Computed values

Crystal  Space group  Case  Method  Density of states within about 0.4 eV of the Fermi energy [states/eV per atom]
monoclinic LuMn$_{4}$Al$_{8}$  C2/m, No. 12  Pb$_\text{Al}$ (14-fold site), sublattice concentration 1/16  SCAN+rVV10  0.563